| Crystal | Case | Theory | Remark | Result |
|---|---|---|---|---|
| Cl_O in a-InGaZnO4 | mean over sites | HISS | a learned potential made the glass; not checked against measurements; a lower hop is often missed; one hop doesn't show how mobile it is | minimum Cl jump barrier, charge state +1 1.98 eV |
| O-vacancy defect in an a-In-Y-O film composition of In:Y = 5:1 (atomic) | mean over sites | HSE06 (relaxed in HSE06) | a learned potential made the glass; not checked against measurements | lowest single-hop vacancy migration barrier, charge +2 0.66 eV |